[PBEsol] Au4AgSb in Cmmm, no. 65: N(E) within ~0.2 eV of E_F = 0.298 states/eV per atom
[optB86b-vdW] CdHfRh4Zn2 in P4/mmm, no. 123: N(E) within ~0.2 eV of E_F = 0.381 states/eV per atom
[r2SCAN] Co4Ni in Immm, no. 71, -0.8% biaxial strain in the (100) plane: N(E) within ~0.2 eV of E_F = 0.877 states/eV per atom, near-E_F spin polarization = -69.78 %, largest local magnetic moment (spin contribution) = 1.908 μ_B
[PBEsol] WTi2O6 in P-31m, no. 162: N(E) within ~0.2 eV of E_F = 0.524 states/eV per atom, near-E_F spin polarization = 44.42 %, largest local magnetic moment (spin contribution) = 0.668 μ_B
[PBEsol] CuHf in Pm-3m: N(E) within ~0.2 eV of E_F = 1.441 states/eV per atom, mean Fermi velocity ⟨v_F⟩ = 2.593 10⁵ m/s, near-E_F spin polarization = 1.24 %, largest local magnetic moment (spin contribution) = 0.067 μ_B, VRH shear modulus G = 29.40 GPa, Young's modulus (Voigt–Reuss–Hill average) = 82.51 GPa
[r2SCAN+SOC] Zr2V2C3N in R-3m, no. 166: N(E) within ~0.2 eV of E_F = 0.360 states/eV per atom
[PBEsol] Sc2Ti2BiSb in I4mm, no. 107: N(E) within ~0.2 eV of E_F = 1.114 states/eV per atom
[r2SCAN+SOC] VS2 in P-6m2, no. 187: N(E) within ~0.2 eV of E_F = 0.155 states/eV per atom, largest local magnetic moment (spin contribution) = 1.006 μ_B, maximum on-site orbital magnetic moment (absolute value) = 0.007 μ_B